First-principles data

According to r²SCAN, hexagonal TaN (P6₃/mmc, No. 194) has an E_f of -1.25 eV per atom. In the lab, TaN (phase not stated) shows a formation enthalpy of -252.4 kJ/mol (298 K).